| crystal | symmetry | system | method | remark | ⁷³Ge isotropic HF parameter a [MHz] | ⁷³Ge dipolar hyperfine constant T (A∥ = a_iso + 2T) [MHz] |
|---|---|---|---|---|---|---|
| diamond-cubic Ge | Fd-3m | vacancy of Ge next to interstitial H, at the measured lattice, charge 0, spin 1/2, about Cs symmetry, nucleus: Ge with 3 Ge at 2.46 to 2.55 Å and 1 H at 2.72 Å, 3.57 Å from the atom with the most spin, mean of 2 alike | PBEsol on HSE06 geometries | probably depends on the cell's size; sensitive to the k-mesh; the isotropic part lacks core polarization | -24.4 | -1.66 |